{"compound": "Al/Ta co-substituted Pca2₁ Hf0.5Zr0.5O2 (Al on 12.5% of cation sites, Ta on 12.5% of cation sites)", "system": "no applied stress, one SQS realization with cell contents Hf12Zr12Al4Ta4O64", "method": "r²SCAN+rVV10", "density (ρ) [g/cc]": 8.032, "effective IR-active phonon frequency [cm^-1]": 295}
{"compound": "Al-doped t-HfO2 (P42/nmc, 12.5% cation substitution, 3.12% of O sites vacant for charge compensation, dopants filling successive cation planes normal to the polar-phase c axis)", "system": "supercell of Hf28Al4O62, σ_ij = 0 for all components", "method": "r²SCAN+rVV10", "remark": "the tetragonal cell is distorted, and is tetragonal only on average", "density (ρ) [g/cc]": 9.638, "effective IR-active phonon frequency [cm^-1]": 266}
{"compound": "W-doped m-HfO2 (space group P21/c), 6.25% W and 3.12% charge-compensating vacancies on the cation sites", "system": "no applied stress, one SQS realization with cell contents Hf29W2O64", "method": "r²SCAN+rVV10", "density (ρ) [g/cc]": 10.050, "effective IR-active phonon frequency [cm^-1]": 342}
{"compound": "Ga-doped monoclinic ZrO2 (P21/c) with Ga on 6.25% of cation sites and charge-compensating vacancies on 1.56% of O sites", "system": "coherent with the (001) plane of the polar phase at +1% biaxial strain, in its own most stable orientation, one SQS supercell (Zr30Ga2O63)", "method": "r²SCAN+rVV10", "density (ρ) [g/cc]": 5.817, "effective IR-active phonon frequency [cm^-1]": 350}
{"compound": "Al/Ta co-substituted Pca2₁ ZrO2 (Al on 12.5% of cation sites, Ta on 12.5% of cation sites)", "system": "no applied stress, one SQS realization with cell contents Zr24Al4Ta4O64", "method": "r²SCAN+rVV10", "density (ρ) [g/cc]": 6.313, "effective IR-active phonon frequency [cm^-1]": 293}
{"compound": "(Zn, Ti)-codoped w-AlN with Zn on 16.7% and Ti on 16.7% of cation sites", "system": "(0001) film, -1% epitaxial strain, one Al32Zn8Ti8N48 SQS supercell", "method": "r²SCAN+rVV10", "density (ρ) [g/cc]": 3.923, "effective polar phonon frequency normal to the c axis [cm^-1]": 625, "effective frequency of polar phonons polarized along c [cm^-1]": 556}
{"compound": "polar orthorhombic (Pca21) ZrO2 with Y on 6.25% of the cation sites and Ta on 6.25% of the cation sites", "system": "stress-free, one quasi-random Zr28Y2Ta2O64 cell", "method": "r²SCAN+rVV10", "density (ρ) [g/cc]": 6.282, "effective IR-active phonon frequency [cm^-1]": 302}
{"compound": "NiSi", "space_group": "Pnma", "system": "P randomly substituted for Si, concentration 6% on the silicon sublattice, 3.1 per 100 sites overall", "method": "PBEsol", "D_calc [g/cc]": 6.12, "(V − V_perfect)/V_perfect at equal number of lattice sites (uncertainty ≥ 0.5 pp) [%]": -0.3}
{"compound": "wurtzite ZnO with Be on 16.7% of the cation sites", "system": "stress-free, one quasi-random Zn40Be8O48 cell", "method": "r²SCAN+rVV10", "density (ρ) [g/cc]": 5.571, "effective polar phonon frequency normal to the c axis [cm^-1]": 438, "effective frequency of polar phonons polarized along c [cm^-1]": 416}
{"compound": "Cr-doped monoclinic HfO2 (P21/c) with Cr on 12.5% of cation sites and charge-compensating vacancies on 3.12% of O sites", "system": "no applied stress, one SQS realization with cell contents Hf28Cr4O62", "method": "r²SCAN+rVV10", "density (ρ) [g/cc]": 9.491, "effective IR-active phonon frequency [cm^-1]": 353}
{"compound": "charge-compensated Sc-doped tetragonal HfO2 (P42/nmc) with Sc on 12.5% of cation sites and vacancies on 3.12% of O sites", "system": "coherent with the (001) plane of the polar phase at +2% biaxial strain, in its own most stable orientation, one SQS supercell (Hf28Sc4O62)", "method": "r²SCAN+rVV10", "remark": "the tetragonal cell is distorted, and is tetragonal only on average", "density (ρ) [g/cc]": 9.350, "effective IR-active phonon frequency [cm^-1]": 253}
{"compound": "solid Ta2(OiPr)8(OMe)2", "system": "1 formula unit per primitive cell of the P-1 molecular crystal", "method": "rev-vdW-DF2", "D_calc [g/cc]": 1.647, "wavenumber of the softest optical mode at Γ [cm^-1]": 28}